DFT results

4H-SiC, I_C, 4H polytype, hexagonal (h) C site, charge +3, no free-carrier scattering, 1e20 defects/cm³
functional: HSE06 (partly with r²SCAN force constants) + T-matrix and Boltzmann transport
remark: the same calculation in r2SCAN missed its lab check on dopants that give free carriers; the defect's scattering is probably a little low; from a small supercell, whose images affect the defect strongly
avg. phonon-defect scattering rate (ΔIFC only, f = 2 THz): 0.14 ns⁻¹
avg. phonon-defect scattering rate (ΔIFC only, f = 3 THz): 0.72 ns⁻¹
avg. phonon-defect scattering rate (ΔIFC only, f = 4 THz): 2.5 ns⁻¹
avg. phonon-defect scattering rate (ΔIFC only, f = 6 THz): 30 ns⁻¹
avg. phonon-defect scattering rate (ΔIFC only, f = 8 THz): 190 ns⁻¹
avg. phonon-defect scattering rate (ΔIFC only, f = 12 THz): 110 ns⁻¹

monoclinic Ga2O3, Pt_Ga, octahedral Ga site, charge +1, no free-carrier scattering, 1e20 defects/cm³
functional: HSE06 (partly with r²SCAN force constants) + T-matrix and Boltzmann transport
remark: the same calculation in r2SCAN missed its lab check on dopants that give free carriers; the defect's scattering is probably a little low; the longest shear waves are probably too slow
avg. phonon-defect scattering rate (ΔIFC only, f = 1 THz): 0.11 ns⁻¹